[HSE06+D3(BJ)] O vacancy near the interface of amorphous SiO2 on single-layer MoS2, 7.3 Å into the amorphous SiO2 from interface 2, at a site bonded to 2 Si (remark: one site in one model; shallow levels aren't counted): equilibrium charge state at EF = E_VBM of monolayer MoS2 = 2 e, charge state with the lowest formation energy for EF at the CBM of ML MoS2 = 0.00 e